Compound, Case, Method, Remark, ²⁷Al isotropic hyperfine coupling constant [MHz], ²⁷Al anisotropic hyperfine constant b (A∥ = a + 2b) [MHz]
w-aluminum nitride, "silicon-on-aluminum substitution complexed with a vacancy on the nitrogen sublattice (Si_Al–V_N), charge -3, spin 1/2, about Cs symmetry, nucleus: Al with 4 N at 1.83 to 2.03 Å, 2.77 Å from the atom with the most spin", r2SCAN on HSE06 geometries, the isotropic part lacks core polarization, -5.90, 0.27